rutile TiO₂ with 2 Al_Ti and 1 V_O per 16-f.u. cell, most energetically favorable configuration examined, (110) film with +2% biaxial misfit strain, symmetry Cm by r2SCAN+rVV10 (remark: not checked against measurements; the rutile cell can't hold a distortion that may lower it; for one orientation of the dopants) → VBM O fraction 0.98, Ti-projected weight of the conduction band edge 0.95
Ruddlesden–Popper (RP) compound Ba₂TiO₄, stress-free, space group Cmcm by r2SCAN+rVV10 (remark: not checked against measurements; functionals give different space groups) → VBM O fraction 0.93, VBM Ba fraction 0.06, Ti-projected weight of the conduction band edge 0.93, O-projected weight of the conduction band edge 0.05
rutile TiO₂ supercell (8 formula units) with 2 Sc and 2 Ta substituting for Ti atoms, lowest arrangement found, stress-free, space group Imma by r2SCAN+rVV10 (remark: not checked against measurements) → VBM O fraction 0.99, Ti-projected weight of the conduction band edge 0.80, Ta-projected weight of the conduction band edge 0.12, O-projected weight of the conduction band edge 0.05
rutile-phase TiO₂ containing 1 Al in place of Ti and 1 F in place of O per 8 formula units, lowest-energy config. found, stress = 0, SG Cm by r2SCAN+rVV10 (remark: not checked against measurements) → VBM O fraction 0.96, Ti-projected weight of the conduction band edge 0.93, O-projected weight of the conduction band edge 0.06